ωB97M-V/SMD//B3LYP-D4 predicts that the second saddle point along the reaction path for In–N bond rupture by HCl in water-solvated InF<sub>2</sub>(H<sub>2</sub>O)-NHIn(OH)<sub>2</sub>(H<sub>2</sub>O) (cluster model for InN) (3 further explicit waters, etchant at 1 mol/L, its parts already together, a path on which the metal first binds the new group; at this point: In-N breaks and H transfer) has a Wiberg index of the scissile In–N bond to the leaving group of 0.11, an IAO partial charge of the central In of 1.49 e and an IAO charge on the leaving N of -1.01 e. ωB97M-V/SMD//B3LYP-D4 predicts that the intermediate in the aqueous cleavage of the In-N bond of InCl2(H2O)-NHIn(OH)2(H2O) (a cluster model of InN) by F⁻ (3 further explicit waters, etchant at 1 mol/L, a path on which the metal first binds the new group; at this point: with the bond whole and a new group other than water on the metal) has a Wiberg index of the scissile In–N bond to the leaving group of 0.42, an IAO partial charge of the central In of 1.32 e, an IAO charge on the leaving N of -1.01 e and a Wiberg bond order (WBO) of the new indium–fluorine bond of 0.34. ωB97M-V/SMD//B3LYP-D4 gives the second transition state in the aqueous cleavage of the In-N bond of InCl2(H2O)-NHIn(OH)2(H2O) (a cluster model of InN) by H2O2 (keeping its O-O bond) (3 further explicit waters, etchant at 1 mol/L, a path on which the metal first binds the new group; at this point: In-N breaks and 2 H transfers) a Wiberg index of the scissile In–N bond to the leaving group of 0.12, an IAO partial charge of the central In of 1.29 e and an IAO charge on the leaving N of -1.02 e.